Calculated properties

| Formula | Case | Functional | Remark | Work function of the bare surface [eV] |
|---|---|---|---|---|
| clean Cu(111) single-crystal surface | ordered monolayer of the phosphonic acid C11H25O3P (R-PO(OH)2 → RPO3H* + ½ H2, R = undecyl), Γ = 4.55 molecules nm⁻², 1/cell | optB88-vdW on rev-vdW-DF2 geometries | not checked against measurements; noisy by about 0.05 eV | 5.06 |